HISS run on Mg2NiO3 [P-3m1], (11-20) surface, t_film = 4.5 Å (remark: doubtful: the run may have ended in a false, metastable or unconverged electronic or spin state) finished: conduction band minimum below the vacuum level = 2.07 eV
r²SCAN run on HgZn2S2Se [R3m], (11-20) surface, 7.9 Å film finished: conduction band minimum below the vacuum level = 4.12 eV
vdW-DF-cx run on Y2IrSi2 [C2/m] finished: DOS within ~0.2 eV of EF = 0.644 states/eV per atom
GAM run on tin sesquiselenide [R-3m], V_{Se}^0 center (3-fold site), cell size N_atoms = 35 finished: DOS within ~0.4 eV of EF = 0.370 states/eV per atom
HSE run on Zr2BTe [P6_3/mmc] (remark: doubtful: it includes the strain energy of another functional's geometry) finished: formation energy from the elements = -0.98 eV atom⁻¹
GGA-PBEsol run on Hf2IrPd, (001) film, about 9 Å thick (on the ordered crystal's own axes) finished: calculated bandgap = 0.00 eV
SCAN+rVV10 run on Y2PtAg [P4/mmm], (110) surface, t_film = 9.9 Å (remark: doubtful) finished: DOS within ~0.2 eV of EF = 0.716 states/eV per atom
HSE run on Fe3PtNi2 [P4/mmm] finished: DOS within ~0.2 eV of EF = 0.372 states/eV per atom, degree of spin polarisation around EF = -44.04 %, maximum atom-resolved spin moment = 3.406 Bohr magnetons